Computed values

Formula & Space group & Case & Method & Remark & Result \\
\hline
lanthanum dicarbide (LaC2) & - & (001)-oriented film, approximately 13 Å thick, with I on the outermost C sites & DFT (PBEsol) & - & DOS near E_F (about ±0.2 eV) 0.317 states/eV per atom \\
SnBi & Cmce & (001) surface, 9.7 Å film & r2SCAN meta-GGA & - & DOS near E_F (about ±0.2 eV) 0.505 states/eV per atom \\
WMo5 & P2/m & - & DFT (PBE) & - & DOS near E_F (about ±0.2 eV) 0.581 states/eV per atom \\
CdI2-type rhodium ditelluride(10-10) slab & - & 16.9 Å thick film & DFT (PBEsol) & doubtful & DOS near E_F (about ±0.2 eV) 0.436 states/eV per atom \\
Ru3Ga(0001) slab & P63/mmc & 6.5 Å thick film & DFT-LDA & - & DOS near E_F (about ±0.2 eV) 1.267 states/eV per atom \\
Au2AgSn & Cmcm & (001) surface, 7.4 Å film & r2SCAN+D3(BJ) & doubtful & DOS near E_F (about ±0.2 eV) 0.389 states/eV per atom \\
2H-tantalum disulfide & - & - & vdW-DF-cx & - & DOS near E_F (about ±0.2 eV) 0.763 states/eV per atom \\
Zr2TiC3(001) slab & Immm & 9.7 Å thick film & DFT (PBE) & - & DOS near E_F (about ±0.2 eV) 0.240 states/eV per atom \\
FeCoB2 & P21/m & - & r2SCAN meta-GGA & - & DOS near E_F (about ±0.2 eV) 0.471 states/eV per atom; electron spin polarization in an energy window around E_F -54.03 %; maximum atom-resolved spin moment 1.632 Bohr magnetons \\
L11 NiCu(11-20) slab & R-3m & 7.4 Å thick film & DFT (PBEsol) & - & DOS near E_F (about ±0.2 eV) 1.018 states/eV per atom; electron spin polarization in an energy window around E_F -62.87 %; maximum atom-resolved spin moment 0.573 Bohr magnetons \\
zirconium ditelluride (ZrTe2) & P-3m1 & - & r2SCAN meta-GGA & - & DOS near E_F (about ±0.2 eV) 0.274 states/eV per atom; ⟨v_F⟩ 5.238 10⁵ m/s \\
RuCoSi2 & P4/mmm & - & RPBE & - & DOS near E_F (about ±0.2 eV) 0.469 states/eV per atom \\